First-principles data

When AuLa2 (space group No. 36) is calculated with r2SCAN, the density is 8.21 g/cm³, the energy above competing phases is 34 meV/atom, the cohesive energy is 4.36 eV/atom and the states at Fermi level is 1.01 per eV per atom.
When Zr2TcRhSb2 (space group P-4m2) is calculated with r2SCAN, the density is 8.15 g/cm³, the cohesive energy is 5.38 eV/atom and the states at Fermi level is 1.214 per eV per atom.
We ran rev-vdW-DF2 on Tl2BrF (space group No. 140) and found that its density is 7.59 g/cm³ and its energy above competing phases is 38 meV/atom.
When AgRhS2 (space group P21/m) is calculated with r2SCAN, the density is 5.90 g/cm³, the energy above competing phases is -28 meV/atom and the cohesive energy is 4.02 eV/atom.